DFT results

Compound	System	Functional	Remark	Result
TiN(001)/a-HfO₂/TiN(001) stack	interstitial O (1.7 Å into the amorphous HfO2 from the electrode's outer plane; nearest its centre are O at 0.0 Å, Ti at 1.9 Å and Hf at 2.0 Å) in a stack	PBEsol on r2SCAN geometries	atoms' shifts narrowly missed their lab check; one small model of the interface; the stack has a lower, rebuilt form; includes a wider rearrangement of the stack; atoms move off their sites	defect-induced initial-state N 1s core-level shift for one atom 2.8 Å from the defect center -0.22 eV; defect-induced initial-state O 1s core-level shift for one atom 2.8 Å from the defect center -0.11 eV; initial-state O 1s core-electron binding energy shift (ΔCEBE) induced by the defect on one atom lying 3.0 Å from its centre, the lower in value of 2 classes at that radius -0.27 eV; change in O 1s binding energy on introducing the defect (initial-state model, single atom, higher in value of 2 kinds of site 3.0 Å from the defect centre) 0.06 eV; defect-induced initial-state N 1s core-level shift for one atom 3.0 Å from the defect center -0.01 eV; defect-induced initial-state Ti 2p core-level shift for one atom 3.2 Å from the defect center 0.14 eV
gas-phase dissociation NbH5⁺ (rearranged) → NbH4⁺ (rearranged) + H	-	ωB97M-V//ωB97X-D3(BJ)	not checked against measurements	reaction energy for dissociation at 0 K 2.31 eV
InGaZnO₄ (amorphous)	In atom (with a share of the trapped electrons; neighbours O at 2.15, 2.20 and 2.22 Å; nearest metal In at 2.85 Å; 2.95 Å from the defect) at interstitial H (charge -1; as a hydroxyl; nearest metals Ga at 2.7 Å, In at 2.8 Å, In at 2.8 Å, Zn at 2.9 Å and In at 2.9 Å)	DFT-r2SCAN	not checked against measurements; a learned potential made the glass; it may ionize in a larger cell; metals trap two of the electrons, and in HSE06 such forms are almost never as stable as charge +1; without the cell's charged background, about 0.2 eV higher per unit of positive charge; with the core hole its sign may differ	initial-state ΔBE(In 1s) vs. the In mean in the defect-free film -0.04 eV; initial-state ΔBE(In 1s) vs. the same atom without the defect 0.15 eV
W/Mo(110), single adatom at a close-packed step	-	r2SCAN+rVV10	the slab's magnetism may be an artefact	d(Mo)_min at the bottom of the step 2.39 Å; atoms-in-molecules (Bader) charge at the step foot -0.25 e; Hirshfeld local magnetic moment magnitude at the bottom of the step 0.00 μ_B